formula	symmetry	case	functional	remark	result
CCl3F3Sn	C2/m	-	BEEF-vdW	doubtful	hole effective mass mh* harmonically averaged over directions 4.124 m_0
HfSn4Se10	P-3m1	uniaxial strain ε = -1.5% along [1-100]	r2SCAN+D3(BJ)	-	volume per atom 25.9 Å^3/atom
Cs2LiMnI6	P-3m1	-	GGA-PBEsol	-	ΔHf -1.21 eV/atom
EuSrTi2O6	I-42m	-	PBEsol+SOC	-	near-Fermi-level density of states (DOS, window half-width ≈ 0.2 eV) 0.828 states/eV per atom; maximum atom-resolved spin moment 6.386 μ_B; highest atom-resolved orbital moment mL in absolute value 0.555 μ_B
L12 Pt3Al	-	-	r2SCAN meta-GGA	-	volume per atom 14.7 Å^3/atom
Au2InBi2	P2_1/m	-	GGA-PBEsol	-	ΔHf -0.05 eV/atom
Co6Ag	C2/m	-	SOGGA11	-	magnetic moment per atom 1.39 μB/atom
In4Sn4Bi3Sb	P-43m	-	AM05	-	ΔHf 0.10 eV/atom
Ti2In3	P4/m	-	r2SCAN meta-GGA	-	bulk elastic modulus 96 GPa
V3Ir3Ge2Si	P-62m	-	PET-OMat-S (machine-learned potential)	-	ΔHf -0.42 eV/atom
TiIrCoAl	F-43m	-	r2SCAN+rVV10	doubtful: it includes the strain energy of another functional's geometry	ΔHf -0.92 eV/atom
Pb2Te3	P1	-	r2SCAN meta-GGA	-	volume per atom 35.0 Å^3/atom